compound  space group  functional  remark  result
NbKS$_{2}$  P$\bar{6}$m2  MGGAC  doubtful  average electron effective mass 0.50 mₑ
famatinite Cu$_{3}$SbS$_{4}$  -  TM  -  D(E) averaged from about 0.2 eV below to about 0.2 eV above E$_{F}$ 0.168 states/eV per atom